DFT results

With transition-state theory on rev-vdW-DF2//r²SCAN+rVV10, we obtain for the etch step CH3F(g) → CH3 (on 1 Si) + F (on 1 Si) (CH3F breaking its C-F bond) on bare silicon (111) surface, 2×2 adatom–rest-atom reconstruction (1.54 nm² cell) (remark: not checked against measurements) a log10 of the rate in s⁻¹ at which a free site reacts over the barrier with the gas at 1 Torr, 25 °C of -4.6, a log10 of the rate in s⁻¹ at which a free site reacts over the barrier with the gas at 1 Torr, 250 °C of -1.8, a log10 of the rate in s⁻¹ at which a free site reacts over the barrier with the gas at 1 Torr, 600 °C of -0.1, a base-10 logarithm of the forward rate constant in s⁻¹ at 25 °C, with the adsorbed state as the initial state of 1.2, a base-10 logarithm of the forward rate constant in s⁻¹ at 250 °C, with the adsorbed state as the initial state of 5.3 and a base-10 logarithm of the forward rate constant in s⁻¹ at 600 °C, with the adsorbed state as the initial state of 7.5.
With transition-state theory on RPBE//r²SCAN+rVV10, we obtain for the etch step (*NH)SiF(CH3)2 + HF(g) → *NH2 + SiF2(CH3)2(g) (HF breaking the last Si-N back bond) on α-cristobalite SiO2(101) with 4.9 single silanols per nm² (1.63 nm² cell) (remark: r2SCAN+rVV10 missed its lab check on barriers) a log base 10 of the number of barrier crossings per second per open site from the gas at 25 °C and 1 Torr of -5.8, a log base 10 of the number of barrier crossings per second per open site from the gas at 250 °C and 1 Torr of -2.2 and a log base 10 of the number of barrier crossings per second per open site from the gas at 600 °C and 1 Torr of -0.1.
With transition-state theory on HSE06-D3(BJ)//r²SCAN+rVV10 with a ωB97M-V cluster correction, we obtain for the reaction Ge-H* + Si2Cl6 → Ge-Si(SiCl3)Cl2* + HCl (ligand exchange on a hydrogen-ended surface; SiCl3 = trichlorosilyl) on Ge(111) with one H atom bonded to every first-layer Ge atom (1.25 nm² cell) (remark: not checked against measurements) a decadic logarithm of the rate per available site in 1/s, from the gas phase over the barrier, at 1 Torr and 100 °C of -24.6, a decadic logarithm of the rate per available site in 1/s, from the gas phase over the barrier, at 1 Torr and 200 °C of -19.2, a decadic logarithm of the rate per available site in 1/s, from the gas phase over the barrier, at 1 Torr and 300 °C of -15.7, a decadic logarithm of the rate per available site in 1/s, from the gas phase over the barrier, at 1 Torr and 400 °C of -13.2, a base-10 logarithm of the rate constant (s⁻¹) at 100 °C, with the adsorbed state as the initial state of -18.5 and a base-10 logarithm of the rate constant (s⁻¹) at 200 °C, with the adsorbed state as the initial state of -11.9.